First-principles data

clean TiN(100) surface, reaction [C2H5O]* + Ru(dmbd)(CO)3 → [C2H5O]Ru(dmbd)(CO)2* + CO (Ru(dmbd)(CO)3 = tricarbonyl(2,3-dimethylbutadiene)ruthenium) at a full inhibitor layer of ethanol (bound by EtOH → C2H5O* + ½ H2; 6.7 per nm²), less one molecule per cell,, surface cell area 1.78 nm² by optB88-vdW//r2SCAN+rVV10 (remark: not checked against measurements; a higher saddle may lie on the way; an unconfirmed saddle) => apparent activation energy relative to the separated reactants 1.89 eV
amorphous Ga-Zn oxide (Ga:Zn = 1:1), O atom (of those within 4 Å) whose 1s level changes most at an O vacancy holding one H (charge +1) by LAK ΔSCF on r2SCAN geometries (remark: not checked against measurements; a learned potential made the glass; some sites include a lasting rearrangement of the glass) => 1σ spread of the O 1s core-level binding-energy shift over 6 sites 0.25 eV
C_i in bcc Mo at the asymmetric Σ75 GB (3 -4 0)/(2 -11 10), 52.2°, stability rank 72 (of 140 sites, from the most stable down) by ML interatomic potential, 0.67 solute atoms per nm² of area by DFT (PBEsol) (remark: not checked against measurements) => segregation energy, E_seg = E(segregated) − E(most stable site in bulk Mo) -0.89 eV
the gas-phase dissociative ionization e⁻ + Ru(allyl)Br(CO)3 → RuBr(CO)3⁺ + allyl + 2 e⁻ by r2SCAN-D4//ωB97X-D3(BJ) (remark: not checked against measurements) => 0 K thermochemical threshold energy 10.32 eV
H_i in a-In-Zn-O (In:Zn = 1:2), sample #4 (156 atoms), Fermi level at the CBM, relative to ½H₂ by HSE06 (relaxed in HSE06) (remark: a learned potential made the glass; the activation energy is too high, to judge by measurements) => E_form,min + E_mig (long-range), charge +1 -0.03 eV
InGaZnO₄ in the amorphous phase, O atom (bonded to 2 In, 1 Ga and 1 Zn; to 3 In and 1 Ga without the defect; 2.31 Å from the defect) at an O vacancy (charge +2; the missing O was bonded to 1 In and 3 Zn; nearest metals Zn at 2.0 Å, In at 2.2 Å, Zn at 2.4 Å, Zn at 2.7 Å and Zn at 3.3 Å) by r2SCAN meta-GGA (remark: such values missed their lab check; a learned potential made the glass; includes a lasting rearrangement of the glass) => electric quadrupole coupling constant C_Q of the O-17 nucleus -2.79 MHz, electric field gradient asymmetry parameter 0.74
Al₂O₃ glass, reaction Al-O + CH3OH → Al-OCH3 + H-O of one molecule with one Al-O bond, lowest of all such bonds tested by r2SCAN+rVV10 (remark: barely checked against measurements; a learned potential made the glass; probably about 0.2 eV too low, to judge by coupled cluster on molecules; the search is unsure in glasses with a metal; the molecule may have easier ways to react; the attacked bond doesn't fully break; a higher saddle may lie on the way) => TS energy (relative to the isolated molecule and bare glass) 1.09 eV
SiCl₂ on clean NiAl(110), adsorbed as the whole molecule, 1.08 per square nanometre by rev-vdW-DF2 => length of the shortest adsorbate-to-surface Si-Ni bond 2.26 Å
gas-phase reaction BiH2(NEt2) → BiH3 + EtN=CHMe by PBE0-D3(BJ) => modulus of the imaginary harmonic frequency of the transition structure 837 cm^-1, r‡(C···H), breaking 2.004 Å, r‡(Bi···N), breaking 2.289 Å, internuclear distance of the partially formed Bi-H bond in the activated complex 2.207 Å
4H-silicon carbide, Naᵢ, 4H phase, defects with charge +1, ignoring phonon scattering by free carriers, mean over crystal directions by r2SCAN + T-matrix and Boltzmann transport (remark: this method missed its lab check on dopants that give free carriers; the defect's scattering is probably a little low) => lattice thermal conductivity κ_L (300 K, 1e17 defects/cm³) 428 W/mK, lattice thermal conductivity at 300 K for a defect concentration of 1 × 10¹⁸ cm⁻³ 425 W/mK, phonon contribution to the thermal conductivity at 300 K with 1 × 10¹⁹ defects per cm³ 399 W/mK, lattice thermal conductivity κ_L (300 K, 1e20 defects/cm³) 293 W/mK, lattice part of the thermal conductivity at 300 K with 1 × 10²¹ defects per cm³ 146 W/mK
reaction SiH3CH3* → CH3* + SiH3* on Si-terminated IrSi(011) (axes b < a < c) precovered with 3.2 (Cp) per nm², supercell area of 1.57 nm² by r2SCAN+rVV10//rev-vdW-DF2 (remark: not checked against measurements) => ΔE of reaction with adsorbates at infinite separation -1.44 eV
gas-phase dissociation SiH3(nPr) → SiH3 + nPr by B2GP-PLYP-D3(BJ)//ωB97X-D3(BJ) (remark: not checked against measurements) => bond dissociation energy (BDE) at 0 K 3.53 eV
beta-Si3N4 [P63/m], P on Si's site next to a vacancy of N, charge +1, spin 1/2, on the N site with 3 Si at a mean 1.74 Å, about C1 symmetry, nucleus: N with 3 Si at 1.72 to 1.74 Å, 4.48 Å from the atom with the most spin by r2SCAN on HSE06 geometries (remark: this charge is never the stable one) => ¹⁴N NQCC -2.05 MHz, Voronoi spin population of the atom 0.063 electrons
wurtzite GaN with 8.33% Gd on the cation sublattice, (0001) film, equibiaxial strain +3%, one SQS realization (Ga₄₄Gd₄N₄₈), single polarization domain by DFT-LDA (remark: not checked against measurements) => piezoelectric coefficient e33 1.54 C/m², piezoelectric coefficient e31 -0.27 C/m², piezoelectric coefficient e15 -0.16 C/m², piezoelectric stress constant e31,f of a clamped thin film -0.77 C/m²
unsaturated bond on a Ga atom bonded to three As atoms, close to the interface of HfO₂ on GaAs(110), 1.0 Å into the GaAs from interface 1, the upper (110) face of GaAs against HfO2, total charge 0, reaction: Ga• + H2 → Ga-H + H by HSE06 + transition-state theory with a kT/h prefactor (remark: one path at one site in one model; the H2 is bound to the site; the released atom ends up bonded, not free; an end point may not be fully relaxed; not checked against measurements) => lg(k_f/s⁻¹), ZPE-corrected, at 125 °C 5.0, lg(k_f/s⁻¹), ZPE-corrected, at 400 °C 8.4
Si dangling bond back-bonded to three O atoms near the Si(001)/SiO₂ interface, model 3, 3.6 Å into the amorphous SiO2 from interface 2, total charge 0, reaction: Si• + HF → Si-F + H by HISS (remark: one path at one site in one model; the released atom ends up bonded, not free; more than one step, with one saddle converged; not checked against measurements) => ΔE_TS vs. DB⁰ + HF(g) 0.84 eV
wurtzite Ga₀.₇₅Sc₀.₂₅N with 2.08% B on the cation sublattice, zero stress, single Ga₃₅Sc₁₂BN₄₈ SQS, homogeneous polarization switching via the nonpolar h-BN-like phase by r2SCAN+rVV10 (remark: not checked against measurements) => energy barrier to polarisation reversal, ΔE_b 261.4 meV per formula unit, energy of the switched state referenced to the as-built state, dopants staying on the same sites -0.3 meV per formula unit
alpha-aluminum trifluoride [R-3c, rhombohedral], Siᵢ by G0W0 from r2SCAN + r2SCAN relaxation energies (remark: a lower state may be missing; the host's gap may be too narrow; not converged with the cell's size; not checked against measurements) => trap level E_t − E_v (-1/0) 10.61 eV, trap level E_t − E_v (-2/-1) 11.54 eV
4H-SiC (P63mc) with Sb on 6.25% of the Si sites (3.0×10²¹ cm⁻³), periodic array of neutral dopants, site beside 4 C (quasi-cubic), at the undoped r2SCAN lattice, site symmetry 3m, no spin-orbit coupling by LAK on r2SCAN geometries (remark: not checked against measurements; another form is close in energy, and other methods may prefer it) => doped-to-undoped band velocity ratio at the Fermi surface, corrected for supercell band folding 0.98, spectral weight of the unfolded band at the Fermi surface 93 %, Sb-derived fraction of the band at the Fermi level E_F 18 %, pre-doping band weight on the replaced atom at E_F 4.6 %
gaseous Ta(CH3O)I4 by ωB97X-D3(BJ) => μ 3.82 D
gaseous AlH(OMe), name: hydrido(methoxo)aluminium by ωB97M-V//ωB97X-D3(BJ) => Al 3p contribution to the hole orbital after ionisation without geometry relaxation 36 %, Al 3s contribution to the hole orbital after ionisation without geometry relaxation 34 %, H 1s contribution to the hole orbital after ionisation without geometry relaxation 14 %, O 2p contribution to the hole orbital after ionisation without geometry relaxation 9 %, weight of the vertical-ionisation hole orbital outside the span of the occupied free-atom shells 7 %, √⟨r²⟩ of the orbital emptied upon vertical ionization 1.7 Å
AbA–BcB–CaC–BcB stacking configuration of 4-layer MoS₂, bottom-up stacking notation, uppercase anions by optB86b-vdW (remark: not checked against measurements) => lattice constant set equal to that of the freestanding monolayer 3.161 Å, layer-layer binding energy per vdW interface 25.22 meV/Å², potential step ΔV (upper minus lower vacuum) -59.4 mV, perpendicular 2D polarization P_⊥ (positive from bottom to top) -0.526 pC/m
a-In₂O₃ with interstitial H, model 1 (180 atoms/cell) by DD-PBE0 (remark: a learned potential made the glass; not checked against measurements) => depth of the (+1/-1) level below the conduction band edge with each charge state at its most stable site and only the hydride counted at -1 -1.21 eV, thermodynamic (+1/-1) level measured downwards from the conduction band minimum, with the site optimized separately for each charge state -0.78 eV
SiF₂I* -> SiFI* + F* on PtSi(011) with Si termination, in the b < a < c setting by optB88-vdW//rev-vdW-DF2 (remark: the same calculation in rev-vdW-DF2 missed its lab check) => forward activation barrier from the adsorbed reactant 0.61 eV
uncovered (111) face of iridium, adsorbed product of the step RuCp2 → Ru(C5H5)* + C5H5*, adsorbate coverage of 0.98 per nm² by r2SCAN on r2SCAN+rVV10 geometries (remark: the product may have lower forms) => work function Φ of the adsorbate/substrate system 3.94 eV
ZrSiO₄ glass, reaction Zr-O + H2O → Zr-OH + H-O of one molecule with one Zr-O bond, attack on the Zr of an ZrO5 unit at one 2.09 Å bond chosen for a low saddle point, leaving O shared by 3 Zr at 98° and 149° to that bond by PBE0-D3(BJ) on r2SCAN+rVV10 geometries (remark: the same calculation in r2SCAN+rVV10 missed its lab check on reaction energies; a learned potential made the glass; other bonds change too; the search is unsure in glasses with a metal; the attacked bond doesn't fully break) => E(product) − E(empty glass) − E(free molecule) -1.23 eV
clean (0001) facet of Ru, reaction HfCp(NMe2)3 → C11H22HfN3* + H* (by C-H scission; HfCp(NMe2)3 = (cyclopentadienyl)tris(dimethylamido)hafnium) at a full inhibitor layer of acetic acid (bound by AcOH → C2H3O2* + ½ H2; 7.6 per nm²), 1.57 nm² periodic slab, gas held at 10 Pa by transition-state theory on rev-vdW-DF2//r2SCAN+rVV10 (remark: not checked against measurements; from a constrained structure, not a true saddle; the inhibitors move aside, over an unknown barrier; with estimated vibrations) => E_a(from adsorbed state, 250 °C) in the Arrhenius rate law 4.52 eV, decadic logarithm of the rate coefficient in s⁻¹ for reaction out of the adsorbed state at 250 °C -35.2, log10 of the reactive sticking coefficient at 250 °C -50.6
amorphous SiCN:H with a hydrogen content of 39 at.% (simulation cell Si₃₆N₂₂C₂₈H₅₄), reaction Si-C + CH3OH → Si-OCH3 + H-C of one molecule with one Si-C bond, lowest of all such bonds tested by r2SCAN on r2SCAN+rVV10 geometries (remark: the same calculation in r2SCAN+rVV10 missed its lab check on reaction energies; the glass is a bond-switching model) => E(product) − E(empty glass) − E(free molecule) -1.93 eV
gas-phase reaction SiCl2(NMe2)2 → SiCl2(NMe2) + NMe2 by PBE0-D3(BJ) => R(Si-N_LG) in the reactant, LG = leaving group 1.693 Å, total Wiberg-Mayer bond index to the leaving ligand 0.88, k_rel (relaxed force constant) of the bond undergoing dissociation 456 N/m, sum of Bader atomic charges over the leaving ligand in the reactant -0.75 e, bond snapping energy (electronic, unrelaxed fragments) 411 kJ mol⁻¹
copper [Fm-3m, cubic], substitutional W-Cl pair (both on Cu sites), 108-site supercell, pair separation 4.92 Å, ideal site separation 5.05 Å, 1 common host neighbor by RPBE on rescaled r2SCAN geometries (remark: the same calculation in r2SCAN missed its lab check on indium's pairs in Cu and Ag) => pair binding energy (positive when binding is favorable) 0.103 eV
amorphous In-Ga-Zn oxide (In:Ga:Zn = 1:1:2), O atom (bonded to 3 In and 1 Zn; 3.33 Å from the defect) at interstitial H (charge -1; as H on metal; nearest metals Zn at 1.7 Å, Zn at 1.7 Å, Ga at 2.5 Å, Zn at 3.0 Å and Ga at 3.2 Å) by HSE06 on r2SCAN geometries (remark: such values missed their lab check; a learned potential made the glass; usually not the lowest form at this charge) => electric quadrupole coupling constant C_Q of the O-17 nucleus -2.81 MHz
amorphous In-Ga-Zn-O (In:Ga:Zn = 2:2:1), Zn atom (bonded to 5 O; 3.03 Å from the defect) at interstitial H (charge +1; as a hydroxyl; nearest metals Ga at 2.3 Å, Ga at 2.5 Å, Ga at 2.5 Å, In at 2.6 Å and Zn at 3.0 Å) by LAK on r2SCAN geometries (remark: such values missed their lab check; a learned potential made the glass) => C_Q(⁶⁷Zn) 13.0 MHz